revTPSS run on lead cadmium selenide Pb4CdSe5 (space group I4/mmm) finished: volume = 28 Å³/atom
PET-OMat-S (machine-learned potential) run on Ba2Ir3O8 (space group C2/m) finished: volume = 16 Å³/atom